DFT results

zinc diffusion in bulk face-centered cubic aluminum by RPBE (remark: the same calculation in r2SCAN missed its lab check) → substitutional zinc energy relative to the most stable zinc state there 0.00 eV, energy difference between the substitutional Zn–vacancy pair on Al sites and the most stable state of Zn there 0.60 eV